According to transition-state theory on r2SCAN+rVV10, tricarbonyl(cycloheptatriene)molybdenum adsorbed on a full inhibitor layer of butanal (bound by butanal → C4H7O* + ½ H2; 5.9 per nm²) on clean Mo(110) surface (1.54 nm² surface unit cell, gas-phase pressure of 10 Pa) (remark: not checked against measurements; with estimated vibrations) has a base-10 logarithm of the equilibrium fractional coverage of the intact adsorbate at 250 °C, without reactions of -9.3. According to HSE06 on r2SCAN geometries, an O atom (bonded to 2 In and 1 Ga; 3.75 Å from the defect) at interstitial H (charge +1; as a hydroxyl; nearest metals Zn at 2.4 Å, Zn at 2.4 Å, In at 2.5 Å, Ga at 2.6 Å and Ga at 2.9 Å) in amorphous InGaZnO4 generated with a cooling rate of 3 K/ps (remark: such values missed their lab check; a learned potential made the glass; includes a lasting rearrangement of the glass; the sign means little, as η is near 1) has a ¹⁷O QCC (C_Q) of -3.81 MHz.